First-principles data

amorphous SiO₂ surface with an OH density of 4.1 nm⁻², reaction O-H* + MoO2Cl2 → O-MoO2Cl* + HCl at a full inhibitor layer of (diethylamino)trimethylsilane (bound by SiMe3(NEt2) + H* → SiC3H9* + C4H11N; 2.8 per nm²), less one molecule per cell,, lateral cell area: 1.45 nm²
functional: optB88-vdW//r²SCAN+rVV10
remark: not checked against measurements; one patch of a glass that a learned potential made; the slab has a lower form
apparent activation energy relative to the separated reactants: 0.14 eV
activation barrier relative to the adsorbed state: 0.76 eV
ΔEr for forming the adsorbed products from the non-interacting reactants: -0.41 eV
reaction energy from the separated reactants to the separated products: 0.04 eV